We ran r2SCAN on the (100) surface of BeCaGd2O5 (Pna2_1) and found that its surface energy σ is 1.46 J m⁻².
When the (301) surface of Hf3Si2 (P4/mbm) is calculated with r2SCAN, the surface energy σ is 2.32 J m⁻².
When the (110) surface of Bi2Cs3Tl (Ibam) is calculated with r2SCAN+rVV10, the surface energy σ is 0.24 J m⁻².
We ran r2SCAN on the (021) surface of ZrTa11Si24 (C2) and found that its surface energy σ is 2.25 J m⁻².
When the (102) surface of CrFe4 (Fmmm) is calculated with r2SCAN, the surface energy σ is 2.53 J m⁻².
When the (121) surface of perovskite dysprosium orthogallate is calculated with r2SCAN, the surface energy σ is 1.46 J m⁻².
When the (11-1) surface of Dy4S4Te3 (C2/m) is calculated with r2SCAN, the surface energy σ is 0.39 J m⁻².
When the (100) surface of Be2GeNd2O7 (P-42_1m) is calculated with r2SCAN, the surface energy σ is 1.32 J m⁻².
When the (10-11) surface of Dy2PdZn16 (R3m) is calculated with r2SCAN, the surface energy σ is 1.28 J m⁻².
When the (211) surface of CuIn2LiSe4 (I-4) is calculated with r2SCAN, the surface energy σ is 0.57 J m⁻².
We ran r2SCAN on the (02-21) surface of Cu3Mg2Pt (R-3m) and found that its surface energy σ is 1.50 J m⁻².
We ran r2SCAN on the (110) surface of Sc3WO7 (C2221) (remark: may be polar) and found that its surface energy σ is 1.01 J m⁻².